Calculated properties

According to r2SCAN+U, a neutral Mo vacancy in Mo2La2O7 (Pnnm, No. 58) (Mo-rich conditions) has a defect formation enthalpy ΔHf of 2.29 eV.